First-principles data

r²SCAN molecular dynamics gives the recoil ejection of H from the surface of amorphous SiO2 with 2.1 OSiMe3 and 2.1 OH per nm² (kick along the outward normal to the H atom, which has 1 H-C bond to the surface and is outermost, 1.45 nm² cell at 0 K, one trajectory after a recoil of 4.964 eV) (remark: a learned potential made the glass) a greatest force pulling the H back of 4.42 eV/Å, a rise of the H at the greatest force of 0.53 Å, an angle of its flight from the normal (as the H comes clear) of 60 degrees, a kinetic energy of its lateral motion (as the H comes clear) of 0.07 eV, a kinetic energy of the slab (as the H comes clear) of 0.28 eV and a largest displacement in the slab (as the H comes clear) of 1.63 Å.
r²SCAN molecular dynamics gives the recoil ejection of H from the surface of rearranged form of amorphous Si3N4 with F and NH (kick along the outward normal to the H atom, which has 1 H-N bond to the surface and is outermost, 1.16 nm² cell at 0 K, one trajectory after a recoil of 5.804 eV) (remark: a learned potential made the glass) a greatest force pulling the H back of 5.29 eV/Å, a rise of the H at the greatest force of 0.62 Å, an angle of its flight from the normal (as the H comes clear) of 50 degrees, a kinetic energy of its lateral motion (as the H comes clear) of 0.39 eV, a kinetic energy of the slab (as the H comes clear) of 0.08 eV and a largest displacement in the slab (as the H comes clear) of 0.13 Å.
r²SCAN molecular dynamics predicts that the recoil ejection of H from the surface of Si(111), with one OH on each top Si atom (kick along the outward normal to the H atom, which has 1 H-O bond to the surface and lies 0.01 Å below the highest atom, 1.15 nm² cell at 0 K, one trajectory after a recoil of 5.394 eV) has a greatest force pulling the H back of 5.48 eV/Å, a rise of the H at the greatest force of 0.70 Å, an angle of its flight from the normal (as the H comes clear) of 57 degrees, a kinetic energy of its lateral motion (as the H comes clear) of 0.51 eV, a kinetic energy of the slab (as the H comes clear) of 0.29 eV and a largest displacement in the slab (as the H comes clear) of 0.21 Å.
r²SCAN molecular dynamics predicts that the recoil ejection of H from the surface of H-modified Cu(111) (4.6 H nm⁻² added to the bare surface) (kick along the outward normal to the H atom, which has 3 H-Cu bonds to the surface and is outermost, 0.66 nm² cell at 0 K, one trajectory after a recoil of 2.782 eV) has a greatest force pulling the H back of 1.97 eV/Å, a rise of the H at the greatest force of 0.89 Å, an angle of its flight from the normal (as the H comes clear) of 1 degrees, a kinetic energy of its lateral motion (as the H comes clear) of 0.00 eV, a kinetic energy of the slab (as the H comes clear) of 0.01 eV and a largest displacement in the slab (as the H comes clear) of 0.03 Å.